Simulation summary

Calculations on Cu_Mn (next to 4 Co and 4 Mn) in inverse Heusler Mn2CoGa (space group F-43m) (1 out of 16) with PBEsol (remark: doubtful) yield an a of 5.675 Å, a ⟨dNN⟩ (dopant site, 8-fold coordination) of 2.471 Å and a per-atom volume change ΔV/V0 of 0.603 %.

Calculations on Sn_In in tetragonal Ca2Zn2In (space group P4/mbm) (1 out of 6) with r2SCAN yield an a of 7.592 Å, a c of 4.214 Å, a ⟨dNN⟩ (dopant site, 4-fold coordination) of 3.088 Å and a per-atom volume change ΔV/V0 of -0.059 %.

Calculations on rhombohedral Sr2IrRh3 (space group R-3m) with r2SCAN yield an a of 5.494 Å, a c of 13.11 Å, a density of 9.827 g/cc, an average distance from each atom to its closest neighbor of 2.851 Å and an average distance between Sr and its 16 nearest neighbours of 3.229 Å.

With r2SCAN, we obtain for rock-salt AgF (space group Fm-3m) an a of 4.919 Å, a density of 7.079 g/cc, an average distance from each atom to its closest neighbor of 2.460 Å and an average distance between Ag and its 6 nearest neighbours of 2.460 Å. As measured, AgF (Fm-3m) has a = 4.92 Å (cF8) and a density of 7.076 g/cm³ (293 K).